First-principles data

Formula & Symmetry & Case & Functional & Remark & net Bader charge [e] & Shortest tantalum-nitrogen distance [Å] & Local magnetic moment [Bohr magnetons] \\
\hline
hexagonal TaN (tantalum(III) nitride) & P$\bar{6}$m2, No. 187 & (11$\bar{2}$0) surface, WC-structured slab, 16.1 Å thick, cut with steps, 2.88 by 10.17 Å periodic cell, on one of the two faces, the Ta atom 0.29 Å below the topmost atom & DFT-r2SCAN & r2SCAN probably overstates the clean faces' magnetism & 1.79 & 1.995 & 0.00 \\